a free-standing (011) film of 6 cation layers cut from polar orthorhombic (Pca21) HfO2 (polar axis c, with 1 × (OH⁻ added on the positive face and H⁺ added on the negative face) per 37 Å² cell) was studied in r2SCAN+rVV10 (remark: not checked against measurements), where its mean cation–O bond length for 2-coordinate O on the positively polarized surface equals 1.98 Å, its average Bader charge of 2-fold coordinated O on the positive polar surface equals -1.25 e, its mean cation–O bond length for 3-coordinate O on the positively polarized surface equals 2.09 Å, its average Bader charge of 3-fold coordinated O on the positive polar surface equals -1.29 e, its mean metal–OH distance for OH bonded to 1 metal atom at the positive polar face equals 1.93 Å and its mean atoms-in-molecules (AIM) charge of OH linked to 1 cation on the positively poled face equals -0.63 e.

Within DFT-HSE06, N on O's site in monoclinic ZrO2 (P21/c) (charge 0, spin 1/2, on the O site with 3 Zr at a mean 2.09 Å, about C1 symmetry, nucleus: Zr with 6 O at 2.05 to 2.27 Å and 1 N at 2.12 Å, 2.12 Å from the atom with the most spin) (remark: this charge is never the stable one) is found to have a ⁹¹Zr quadrupole coupling constant C_Q of 25.1 MHz, a η_EFG of 0.82, a net spin within the atom's Voronoi cell of -0.003 electrons, a PAW-sphere s spin population of the atom of -0.003 electrons, a d-orbital spin population in the atom's PAW sphere of -0.006 electrons and a f-electron spin density integrated over the atomic PAW sphere of 0.001 electrons.